First-principles data

Task: estimate the r2SCAN with HSE06's shift result for amorphous Zr$_{0.91}$Ti$_{0.09}$O$_2$ (remark: a learned potential made the glass).
Answer: computed Tauc band gap 4.670 eV and n at 633 nm 2.202

Q: What does r2SCAN+rVV10 give for amorphous C$_{0.75}$B$_{0.25}$ (3.028 g/cm3) (remark: a learned potential made the glass; the glass is under strong stress; this method failed its lab check; its conductivities tend to be low)?
A: The κ$_{AF}$(600 K) is 3.24 W m-1 K-1.

Task: estimate the r2SCAN+rVV10 result for amorphous Sn$_{0.36}$In$_{0.35}$Zr$_{0.17}$Zn$_{0.12}$O$_{1.705}$ (remark: a learned potential made the glass; this method failed its lab check; its conductivities tend to be low).
Answer: κ$_{AF}$(600 K) 0.953 W m-1 K-1

Q: What does r²SCAN give for amorphous Ta$_{0.56}$Zr$_{0.44}$O$_{2.28}$ (remark: a learned potential made the glass)?
A: The static dielectric constant is 21.644.

Q: What does r2SCAN+rVV10 give for amorphous Hf53Al39Ti8 oxide (remark: a learned potential made the glass)?
A: The electronic dielectric constant is 3.96 and the static dielectric constant is 17.2.

Task: estimate the r²SCAN result for amorphous B$_{20}$Co$_{24}$Fe$_{56}$ (remark: a learned potential made the glass).
Answer: harmonic c$_V$ at 100 K 0.231 J/(g K), harmonic c$_V$ at 150 K 0.331 J/(g K), harmonic c$_V$ at 200 K 0.390 J/(g K), harmonic c$_V$ at 250 K 0.427 J/(g K), harmonic c$_V$ at 300 K 0.452 J/(g K) and harmonic c$_V$ at 400 K 0.480 J/(g K)

Q: What does r2SCAN with HSE06's shift give for amorphous P$_{13}$Se$_9$Te$_{78}$ (remark: a learned potential made the glass; this method failed a lab check: Tauc gap, between like materials)?
A: The computed Tauc band gap is 0.354 eV.

Task: estimate the r²SCAN result for amorphous Fe73B15Ti12 (remark: a learned potential made the glass; this method failed its lab check).
Answer: lattice thermal conductivity at 300 K 0.94 W m-1 K-1

Q: What does r2SCAN+rVV10 give for amorphous Zn$_{0.43}$In$_{0.33}$Sn$_{0.24}$O$_{1.41}$ (remark: a learned potential made the glass; this method failed its lab check; its conductivities tend to be low)?
A: The κ$_{AF}$(600 K) is 0.875 W m-1 K-1.

Task: estimate the r2SCAN+rVV10 result for amorphous Hf44Ba27Si20Al9 oxide (remark: a learned potential made the glass).
Answer: volumetric mass density 6.244 g/cm^3, E 83.292 GPa, average cation coordination number 5.860, average distance between bonded atoms 2.258 Å and formation energy -3.452 eV per atom

Q: What does r2SCAN with HSE06's shift give for amorphous Al$_{0.13}$Te$_{0.87}$O$_{1.935}$ (remark: a learned potential made the glass)?
A: The computed Tauc band gap is 3.498 eV and the n at 633 nm is 2.135.

Q: What does HSE give for the Ce$_{\mathrm{Ti}}$ defect in amorphous O$_{0.6667}$Ti$_{0.3333}$ (average over sites) (remark: this method missed its lab check; a learned potential made the glass)?
A: The vertical charge transition level above the VBM, charge +1 to 0 is 2.45 eV, the E$_{CBM}$ − ε$_{vert}$(+1→0) is 1.80 eV, the vertical charge transition level above the VBM, charge 0 to -1 is 4.07 eV, the E$_{CBM}$ − ε$_{vert}$(0→-1) is 0.17 eV, the vertical charge transition level above the VBM, charge -1 to 0 is 1.96 eV and the E$_{CBM}$ − ε$_{vert}$(-1→0) is 2.28 eV.